Calculated properties

r²SCAN predicts that an added fluorine atom in amorphous Ti42C17N41 (one simulation cell, preferred (lowest-energy) site, with Ti at 1.96 Å, Ti at 2.03 Å and N at 2.52 Å, ZPE neglected) (remark: not checked against measurements; a learned potential made the glass) has a solution energy per atom at the most stable site relative to F2 gas of -4.56 eV.
r²SCAN gives an added fluorine atom in amorphous Ru72B28 (in one cell, at the most stable site, with nearby atoms Ru 2.18, Ru 2.23, Ru 2.27, B 2.44, Ru 2.70, Ru 2.74, Ru 2.75 Å away, without zero-point energy) (remark: not checked against measurements; a site's energy may be too low, if the glass itself settled; a most stable site has a host atom moved to another place, and a lower one may have been missed; a learned potential made the glass) a solution energy per atom at the most stable site relative to F2 gas of -1.04 eV.
r²SCAN predicts that an added hydrogen atom in amorphous Ru72B28 (1 cell, minimum-energy site, neighbor distances d(Ru) = 1.80, 1.91, 1.98, 2.07 Å, excl. ZPE) (remark: this method missed its lab check on diffusion barriers; a learned potential made the glass) has a solution energy per atom at the most stable site relative to H2 gas of -0.09 eV.
PBEsol on rescaled r2SCAN geometries predicts that an extra F atom in amorphous TaC (in one cell, at the most stable site, with nearby atoms Ta 2.12, Ta 2.15, Ta 2.63 Å away, without zero-point energy) (remark: not checked against measurements; the glass itself settled at a site, which makes this unsure; a most stable site has a host atom moved to another place, and a lower one may have been missed; a learned potential made the glass) has a solution energy per atom at the most stable site relative to F2 gas of -4.15 eV.